With r²SCAN, we obtain for orthorhombic titanium disilicide (Cmcm) (C49 structure with a < c < b, shear stress on (001) along [100] only, all other components zero) (remark: past the first instability in r2SCAN) a smallest silicon–silicon separation at maximum stress between atoms that were neighbours at zero strain of 2.36 Å, a d_max(Si–Si) at peak stress over the neighbour pairs of the undeformed lattice of 2.87 Å, a shortest interatomic distance d(Ti–Si) at the highest stress for pairs that were neighbours before straining of 2.44 Å and a length of the longest original Ti–Si bond at the stress maximum of 2.94 Å.